Computed values

Formula, Space group, System, Theory, Remark, Net spin moment of the cell [μB], Largest spin moment on one atom [μB]
titanium sulfide (TiS₂), "I4/m, no. 87", "neutral S vacancy defect (Vac(S)) (site 2 of 2), calculated in a cell of 36 atoms", vdW-DF, "doubtful: the moment doesn't fit the electron count, so bands are partly filled on this k-mesh", 0.724, 0.387